Calculated properties

According to DFT (LDA), GeSb$_2$Se$_2$Te$_2$ (space group R3m) (remark: doubtful: the gap is so narrow that the bands may be inverted) has a hole mass (harmonic mean over directions) of 0.873 m_e.

At the DFT (r2SCAN) level, a neutral vacancy on the Ba sublattice (VBa) in rhombohedral Ba$_2$BiTaO$_6$ (40-atom cell, from the pure elements) (remark: doubtful: it includes the strain energy of another functional's geometry) shows a defect formation energy of 7.23 eV.

At the DFT-PBE level, RuNiAl$_2$ (space group P4/mmm) (remark: doubtful: it includes the strain energy of another functional's geometry) shows an energy of formation of -0.67 eV per atom.

At the DFT-PBE level, a Fe$_2$SbAsS$_2$(001) slab (space group P$\bar{1}$) (10.8 Å film) (remark: doubtful: it includes the strain energy of another functional's geometry) shows a surface energy of 1.15 J/m².

At the DFT-PBEsol level, BaPb$_2$Zn$_3$O$_6$ (space group C2) shows an energy of formation of -1.57 eV per atom.

According to DFT (LDA), a sheet of 3R-molybdenum diselenide (2 layers) (remark: doubtful) has an electron affinity of 4.28 eV.

According to DFT-PBE, Nb$_6$AlIn (space group Pm$\bar{3}$) has a lattice constant a of 5.258 Å.

According to DFT-PBEsol, a rutile germanium dioxide(001) slab (space group P4$_2$/mnm) (4.3 Å film) has a surface energy of 2.39 J/m².

According to HSE06@PBE, the (100) surface of Pb2Be2MgS5 (space group C2/m) (19.3 Å film) has an ionization potential of 5.77 eV.

At the DFT (LDA) level, an AuCu$_4$(10$\bar{1}$1) slab (space group R$\bar{3}$m) (4.6 Å film) shows a surface energy of 1.64 J/m². Experiment gives Cu0.8Au0.2 (alloy) a mean surface energy of 1.16 J/m² (1123 K).

According to PET-OMat-S (machine-learned potential), the (100) surface of Hf4CN2 (space group I4/mmm) (4.5 Å film) has a surface energy of 1.60 J/m².

According to DFT (LDA), a neutral W-on-Ta antisite defect (WTa) in TaWN$_2$ (space group Imm2) (32-atom cell, from the pure elements) (remark: doubtful: it includes the strain energy of another functional's geometry) has a defect formation energy of 2.45 eV.

At the DFT-PBE level, a neutral Ru-on-Se antisite defect (RuSe) in RuSeTe (space group Pmn2$_1$) (24-atom cell, from the pure elements) shows a defect formation energy of 3.21 eV.

According to PET-MAD-S 1.6 (machine-learned potential), Ti$_2$NbN$_3$ (space group I4/mmm) has a shear modulus (Hill average) of 121.2 GPa, a Young's modulus (Hill average) of 315.8 GPa, an elastic constant C11 of 427.5 GPa, an elastic constant C12 of 253.0 GPa, an elastic constant C13 of 115.5 GPa and an elastic constant C33 of 579.7 GPa.

According to DFT (LDA), Ta2NbAl9 (space group C2/m) has a volume of 15.3 Å³ per atom.

According to DFT-PBE, the (11-20) surface of MgPbSSe (space group R3m) (6.1 Å film) has an ionization potential of 4.57 eV.

According to DFT (r2SCAN), HfZr$_2$TiSi$_4$ (space group Pm) has a lattice constant a of 5.226 Å, a lattice constant b of 3.745 Å and a lattice constant c of 6.868 Å.

At the DFT-PBE level, a Zn$_2$NCl(010) slab (space group Pna2$_1$) (10.9 Å film) shows an ionization potential of 6.27 eV.

At the DFT-PBEsol level, a neutral C vacancy in LaLuCO (space group R3m) (28-atom cell) shows a mean outward shift of the defect site's first shell of neighbours of 0.088 Å and a largest shift of a host atom of 0.167 Å.

According to vdW-DF-cx, the (11-20) surface of wurtzite AlN (space group P63mc) (4.7 Å film) has an ionization potential of 5.42 eV. As measured, AlN (P63mc) has an ionisation energy of 9.5 eV (air-exposed epitaxial film, unchanged after sputter and anneal, synchrotron ARUPS).

At the DFT (LDA) level, the (010) surface of CoNi3Si2 (space group P21/m) (3.7 Å film) shows a surface energy of 2.66 J/m².

According to DFT-PBE, Mg$_6$Zn$_6$S$_5$ClSe$_6$ (space group Cm) (close pair) has a shortest distance between the two Cl atoms of 4.082 Å.

At the DFT-PBEsol level, a sheet of Cr$_3$AlO$_4$Cl$_4$ shows a largest spin moment on one atom of 2.703 μB.

At the MACE-MPA-0+D3(BJ) (machine-learned potential) level, YScTaNbO$_8$ (space group P2) shows a volume of 12.3 Å³ per atom.

According to DFT-PBE, Zn substituting for Al in TiTaAlC (space group P-3m1) (1 in 8) has a substitution energy of 0.66 eV.

At the DFT-PBE level, a φ-AgIn$_2$(101) slab (space group I4/mcm) (6.7 Å film) shows a surface energy of 0.47 J/m².

At the LDA (VWN) level, Zr2CO (space group P4/mmm) shows a density of states within about 0.2 eV of the Fermi level of 0.359 states/eV per atom and a mean Fermi velocity of 7.503 10⁵ m/s.

According to DFT (r2SCAN), a TiTaO$_4$(110) slab (space group I4$_1$md) (7.1 Å film) (remark: doubtful: it includes the strain energy of another functional's geometry) has a surface energy of 1.15 J/m².

According to MACE-MPA-0 (machine-learned potential), TiBrCl$_3$ (space group P1) (remark: doubtful: it includes the strain energy of another functional's geometry) has an energy of formation of -1.58 eV per atom.

According to DFT (LDA), O substituting for N (O$_{\mathrm{N}}$) in V$_3$GeN (space group Cmcm) (1 in 6) (remark: doubtful: it includes the strain energy of another functional's geometry) has a substitution energy of -0.62 eV.

According to DFT-PBEsol, the (110) surface of BeCo2Si (space group Fm-3m) (7.5 Å film) has a work function of 5.18 eV.

According to DFT (r2SCAN), Te substituting for As (TeAs) (site 3 of 5) in In$_3$Ga$_4$P$_2$As$_5$ (space group R3m) (20% Te) has a lattice constant a of 4.158 Å, a lattice constant c of 72.72 Å, a mean distance from the doped site to its 4 nearest neighbours of 2.782 Å and a change in volume per atom of 6.218 %.